First-principles data

Crystal; Space group; Case; Functional; Result; expt.
(010)-oriented tantalum(V) oxide surface; Pmmn, #59; 13.0 Å film; HSE06@PBE; calculated band gap 2.89 eV; Ta2O5 (phase not stated): band gap 4.0 eV (n-type)
Cu2MnSn; Cmcm, #63; -; r2SCAN meta-GGA; net moment 0.94 μB/atom; Cu2MnSn (Heusler, Fm-3m): saturation moment per atom 1.03 μB (0 K)
wurtzite copper monochloride; P63mc, #186; -; GGA-PBE; "lattice constant a 3.819 Å; lattice constant c 6.325 Å; density 4.115 g/cm³; mean distance to the nearest neighbour 2.332 Å; shortest distance between two atoms 2.332 Å"; "a = 3.91, c = 6.42 Å (wurtzite, 298 K); CuCl (nantokite, F-43m): density 4.14 g/cm³ (measured specific gravity)"
MgVAs2; P63/mmc, #194; -; GGA-PBE; "density of states within about 0.4 eV of the Fermi level 0.401 states/eV per atom; spin polarisation near the Fermi level -12.93 %; largest spin moment on one atom 0.838 μB"; -
WMoS4; C2/m, #12; isolated sheet, 3 layers; PBE+D3(BJ); "mean distance to the nearest neighbour 2.403 Å; height between the outermost atoms 15.29 Å; mean spacing of the layers 6.072 Å"; -
yttrium(III) oxide; P21/m, #11; -; GGA-PBEsol; energy of formation -3.63 eV/atom; Y2O3 (Ia-3): formation enthalpy -1900 kJ/mol, or -3.9 eV/atom (298 K)
WMoSi2C4; P3m1, #156; Al at the Si position (site 1 of 2), 1 in 8; r2SCAN meta-GGA; "lattice constant a 3.117 Å; lattice constant c 11.01 Å; mean distance from the doped site to its 4 nearest neighbours 1.997 Å; change in volume per atom 0.846 %"; -
ZrRuN2; R-3m, #166; -; MACE-MPA-0 (machine-learned potential); volume 10.9 Å³/atom; -
W3MoO12; P4, #75; neutral vacancy on the W sublattice (site 2 of 3), 32-atom cell; GGA-PBEsol; "mean outward shift of the defect site's first shell of neighbours -0.458 Å; largest shift of a host atom 1.771 Å"; -
In2SeS; R3m, #160; -; optB88-vdW; calculated smallest direct gap 0.496 eV; -
Zr3HfSe8; -; Br at the Se position (site 2 of 6) in a sheet, 1 in 24; r2SCAN meta-GGA; "lattice constant a 3.798 Å; lattice constant b 10.73 Å; height between the outermost atoms 6.122 Å; mean distance from the doped site to its 4 nearest neighbours 2.921 Å; change in area per atom 0.769 %"; -
LiCd; P4/mmm, #123; -; GGA-PBE; density of states within about 0.4 eV of the Fermi level 0.322 states/eV per atom; -